Simulation summary

hydroxylated monoclinic HfO2(001) surface bearing 7.6 bridging OH/nm², after 5.7 OH/nm² were substituted by F, surface area of 1.05 nm² per cell | RPBE//r2SCAN+rVV10 | shift of the vacuum level from the unmodified surface, relative to the potential deep in the slab: 0.86 eV
initially bare monoclinic ZrO2 (-111) surface at a HCl coverage of 3.0 nm⁻², surface area of 1.33 nm² per cell | HSE06//r2SCAN+rVV10 | shift of the vacuum level from the unmodified surface, relative to the potential deep in the slab: 0.55 eV
initially unpassivated AlN(10-10) with fluorine adsorbed to an areal density of 6.5 atoms/nm², surface area of 0.93 nm² per cell | RPBE//r2SCAN+rVV10 (remark: a rebuilt layer, which a real surface needn't reach) | shift of the vacuum level from the unmodified surface, relative to the potential deep in the slab: 1.09 eV
initially clean, siloxane-capped alpha-quartz SiO2(0001) after adsorption of 3.5 × 10¹⁴ HF molecules/cm², surface area of 1.44 nm² per cell | HSE06//r2SCAN+rVV10 (remark: a rebuilt layer, which a real surface needn't reach) | shift of the vacuum level from the unmodified surface, relative to the potential deep in the slab: -0.35 eV
HF-exposed β-Si3N4(0001) with 6.0 NH2/nm² and 6.0 NH/nm², after 1.3 HF/nm² had adsorbed, surface area of 1.50 nm² per cell | RPBE//r2SCAN+rVV10 | shift of the vacuum level from the unmodified surface, relative to the potential deep in the slab: 0.44 eV
hydroxylated rutile SnO2(110), with 4.7 terminal OH and 4.7 bridging OH per nm², after replacing 0.8 OH per nm² by F, surface area of 1.29 nm² per cell | RPBE//r2SCAN+rVV10 (remark: sensitive to the slab's thickness) | shift of the vacuum level from the unmodified surface, relative to the potential deep in the slab: 0.16 eV
pristine rutile TiO2(110) after substitution of 2 Br for each of 3.5 O/nm², surface area of 1.15 nm² per cell | rev-vdW-DF2//r2SCAN+rVV10 (remark: sensitive to the slab's thickness) | shift of the vacuum level from the unmodified surface, relative to the potential deep in the slab: 0.69 eV
hydroxylated wurtzite ZnO(0001) (5.6 bridging OH/nm²) with 3.7 OH/nm² exchanged for F, surface area of 1.08 nm² per cell | rev-vdW-DF2//r2SCAN+rVV10 (remark: the polar slab has an unscreened field) | shift of the vacuum level from the unmodified surface, relative to the potential deep in the slab: 1.66 eV
initially bare Si0.5Ge0.5(100), with buckled dimers (p(2×2)), after adsorbing 3.3 HCl per nm², surface area of 1.23 nm² per cell | HSE06//r2SCAN+rVV10 (remark: one random arrangement of the alloy; r2SCAN+rVV10 missed its lab check on level shifts) | shift of the vacuum level from the unmodified surface, relative to the potential deep in the slab: 0.43 eV
Si(100)-(2×1):H (one H on each dimer atom) with 1.7 H per nm² replaced by Cl, surface area of 1.18 nm² per cell | RPBE//r2SCAN+rVV10 (remark: r2SCAN+rVV10 missed its lab check on level shifts) | shift of the vacuum level from the unmodified surface, relative to the potential deep in the slab: 0.37 eV
initially bare amorphous Al2O3 surface at an adsorbed HF coverage of 14.4 nm⁻², surface area of 1.11 nm² per cell | rev-vdW-DF2//r2SCAN+rVV10 (remark: a rebuilt layer, which a real surface needn't reach; one patch of a glass that a learned potential made; the slab may be too thin) | shift of the vacuum level from the unmodified surface, relative to the potential deep in the slab: -0.10 eV
initially bare bixbyite In2O3(111), after adsorbing 3.4 HCl per nm², 1.78 nm² cell | HSE06//r2SCAN+rVV10 | shift of the vacuum level from the unmodified surface, relative to the potential deep in the slab: 0.61 eV
OH/H2O-terminated GaN(0001) (3:1, one ligand on every top Ga) after HF adsorption at 5.7 nm⁻², surface area of 1.05 nm² per cell | r2SCAN+rVV10 (remark: a rebuilt layer, which a real surface needn't reach; the polar slab has an unscreened field; the starting surface has a lower form) | shift of the vacuum level from the unmodified surface, relative to the potential deep in the slab: 0.52 eV
diamond (100) surface, initially bare with (2×1) symmetric dimers, with 23.7 × 10¹⁴ O atoms/cm² adsorbed, surface area of 1.01 nm² per cell | rev-vdW-DF2//r2SCAN+rVV10 (remark: a rebuilt layer, which a real surface needn't reach; r2SCAN+rVV10 missed its lab check on level shifts; r2SCAN+rVV10's magnetism here may be an artefact) | shift of the vacuum level from the unmodified surface, relative to the potential deep in the slab: 3.13 eV
La2O3 (0001) facet (hexagonal phase, hydroxylated with OH, rearranged) with Br in place of OH at an areal density of 5.0 nm⁻², surface area of 1.20 nm² per cell | RPBE//r2SCAN+rVV10 (remark: a rebuilt layer, which a real surface needn't reach) | shift of the vacuum level from the unmodified surface, relative to the potential deep in the slab: 2.59 eV
OH-terminated a-InGaZnO4 (rearranged) after substitution of Br for 6.9 OH per nm², surface area of 1.16 nm² per cell | r2SCAN+rVV10 (remark: a rebuilt layer, which a real surface needn't reach; one patch of a glass that a learned potential made) | shift of the vacuum level from the unmodified surface, relative to the potential deep in the slab: 1.27 eV
initially bare α-MoO3(010), after replacing 5.4 O per nm² by 2 F each, 1.29 nm² cell | RPBE//r2SCAN+rVV10 (remark: a rebuilt layer, which a real surface needn't reach; the slab may be too thin) | shift of the vacuum level from the unmodified surface, relative to the potential deep in the slab: 0.05 eV
rearranged form of fluorinated β-Ga2O3(010), with terminal F and bridging F, after replacing 0.7 O per nm² by 2 F each, surface area of 1.37 nm² per cell | r2SCAN+rVV10 | shift of the vacuum level from the unmodified surface, relative to the potential deep in the slab: -0.04 eV